Calculated properties

compound & space group & functional & result \\
\hline
TaNb$_{3}$Ir$_{4}$ & Pmma, No. 51 & DFT (r2SCAN) & ε$_{2}$ at 0.5 eV excluding the intraband (Drude) term 84; ε$_{2}$ at 0.75 eV excluding the intraband (Drude) term 56; ε$_{2}$ at 1 eV excluding the intraband (Drude) term 42; ε$_{2}$ at 1.25 eV excluding the intraband (Drude) term 31; ε$_{2}$ at 1.5 eV excluding the intraband (Drude) term 24; ε$_{2}$ at 2 eV excluding the intraband (Drude) term 23 \\
Sc$_{3}$RuGaAl$_{2}$Ge$_{2}$ & Amm2, No. 38 & DFT (r2SCAN) & average volume per atom 17 Å^3/atom \\
KTbO$_{2}$ & R$\bar{3}$m, No. 166 & DFT (r2SCAN) & energy separation between the two highest valence bands 0.00 eV \\
K$_{2}$Ag$_{2}$MgCl$_{6}$ & R$\bar{3}$m, No. 166 & r2SCAN+rVV10 shifted to the HSE06 gap & direct absorption onset at α = 1 μm⁻¹ 4.17 eV; calculated energy difference ΔE (absorption onset minus band gap) 0.06 eV; direct absorption onset at α = 10 μm⁻¹ 5.27 eV; α at 589 nm (direct transitions only) 0.00 per μm; ideal solar cell efficiency η (thickness L = 0.5 μm, direct absorption) 0.0 % \\
HfAuSi & C2/m & DFT (r2SCAN) & average interband ε₂ between 800 and 2500 nm 29 \\
V$_{2}$WMo & Fm$\bar{3}$m, No. 225 & DFT (r2SCAN) & ε$_{2}$ at 3 eV excluding the intraband (Drude) term 21; ε$_{2}$ at 5 eV excluding the intraband (Drude) term 18 \\
Co3InB & Pm-3m & DFT (r2SCAN) & logarithmic derivative of the magnetic moment with respect to volume 1.82; incompressibility K 181 GPa \\
Yb2Zn(SO4)2(TeO3)2 & P-1 & DFT (r2SCAN) & number of electrons in occupied 2p states per O atom 4.9; mean energy of the filled oxygen 2p states measured from the valence band edge -2.72 eV \\
RbK2ScI6 & R3, #146 & r2SCAN+rVV10 & energy above the convex hull 49 meV/atom; cohesive energy (E$_{coh}$) 3.11 eV atom⁻¹; crystallographic density D$_{x}$ 3.55 g/cc; formation energy E$_{f}$ calculated with spin–orbit coupling (SOC) -1.537 eV atom⁻¹ \\
BaCaMgSe$_{3}$ & Cmcm, No. 63 & r2SCAN+rVV10 shifted to the HSE06 gap & direct absorption onset at α = 1 μm⁻¹ 3.34 eV; calculated energy difference ΔE (absorption onset minus band gap) 0.52 eV; direct absorption onset at α = 10 μm⁻¹ 4.60 eV; α at 589 nm (direct transitions only) 0.00 per μm; ideal solar cell efficiency η (thickness L = 0.5 μm, direct absorption) 2.6 % \\
Rb$_{2}$Sc$_{2}$SnS$_{6}$ & C2/m, No. 12 & r2SCAN+rVV10 & number of electrons in occupied 4p states per Rb atom 6.0; mean energy of the filled rubidium 4p states measured from the valence band edge -10.33 eV; number of electrons in occupied 3d states per Sc atom 1.5; number of electrons in occupied 5s states per Sn atom 1.1; mean energy of the filled tin 5s states measured from the valence band edge -7.58 eV; number of electrons in occupied 5p states per Sn atom 2.0 \\
Li6Pt2Cu & R-3m & DFT (r2SCAN) & λ$_{dip}$ (reflectance) 610 nm; reflectivity at the dip 44 % \\
CsErZnSe$_{3}$ & Cmcm, No. 63 & r2SCAN+rVV10 & stiffness coefficient c$_{44}$ 11.5 GPa; stiffness coefficient c$_{55}$ 25.8 GPa; stiffness coefficient c$_{66}$ 17.9 GPa \\
Cu$_{3}$Zn$_{2}$Al$_{2}$ & R$\bar{3}$m, No. 166 & DFT (r2SCAN) & distance between the nearest copper and aluminum atoms 2.45 Å; distance between the nearest copper and zinc atoms 2.48 Å \\
Sm2Mn12P7 & P-6 & DFT (r2SCAN) & mean Bader charge on samarium atoms 1.50 e; mean Bader charge on manganese atoms 0.60 e; mean Bader charge on phosphorus atoms -1.45 e \\
NpOCl$_{2}$ & Immm, No. 71 & r2SCAN+rVV10 & O-site V$_{zz}$ 2.84 ×10²¹ V/m²; asymmetry parameter η of the O EFG tensor 0.45; magnitude of C$_{Q}$(O) 1.76 MHz; highest-frequency O NQR line 0.508 MHz; Cl-site V$_{zz}$ -6.33 ×10²¹ V/m²; asymmetry parameter η of the Cl EFG tensor 0.50 \\